Calculated properties

Calculations on Zn2SbI (I-42d) with r2SCAN+D4 yield a formation enthalpy of -0.3 eV/atom. With r2SCAN meta-GGA, we obtain for Zn2ThGe4O12 (P4/nbm) a formation enthalpy of -2.1 eV/atom. With DFT (PBE), we obtain for NaW4P5 (P63/mmc) (no spin) a formation enthalpy of -0.4 eV/atom. With r2SCAN+rVV10, we obtain for TlGaO2 (R32) a formation enthalpy of -1.6 eV/atom. With r2SCAN meta-GGA, we obtain for K2BaV4N8 (P4mm) a formation enthalpy of -1.0 eV/atom. Calculations on SmTcIrP2 (P4/nmm) with DFT-LDA yield a formation enthalpy of -1.0 eV/atom. With r2SCAN meta-GGA, we obtain for LaIr2SiAs (P4/nmm) a formation enthalpy of -1.0 eV/atom. Calculations on YAlO3 (Pnma) with r2SCAN meta-GGA yield a formation enthalpy of -3.6 eV/atom. Experiment gives it a formation enthalpy of -1813.4 kJ/mol (perovskite, 298 K). Calculations on Zn2ScO2N (P-3m1) with HSE06+D3 yield a formation enthalpy of -1.8 eV/atom. With r2SCAN meta-GGA, we obtain for diopside (calcium magnesium metasilicate) a formation enthalpy of -3.2 eV/atom. Experimentally, it has a formation enthalpy of -3200.5 kJ/mol (diopside, 298 K). Calculations on ReRh2Ir (P3m1) with r2SCAN meta-GGA yield a formation enthalpy of -0.1 eV/atom. Calculations on sodium sulfite (P-3) with r2SCAN meta-GGA yield a formation enthalpy of -1.8 eV/atom. Measurements on Na2SO3 (P-3) find a formation enthalpy of -263.1 kcal/mol (298 K). Calculations on LaYSe2S (P21/m) with r2SCAN meta-GGA yield a formation enthalpy of -2.4 eV/atom. Calculations on NaAlGe2O6 clinopyroxene with r2SCAN meta-GGA yield a formation enthalpy of -2.3 eV/atom. Calculations on CrFeSb4 (P2/m) with r2SCAN meta-GGA yield a formation enthalpy of 0.0 eV/atom. Calculations on KBaNiF7 (Cc) (non-spin-polarized) with r2SCAN+U yield a formation enthalpy of -2.7 eV/atom.